| crystal | space group | system | functional | remark | E_surf [J/m2] |
|---|---|---|---|---|---|
| (110)-oriented Ni3Te2Se4 surface | C2/m | 7.2 Å thick | LDA | doubtful: it includes the strain energy of another functional's geometry | 0.92 |
| MnNi5 | Cmmm | (100) surface, 5.2 Å film | PBEsol | - | 2.71 |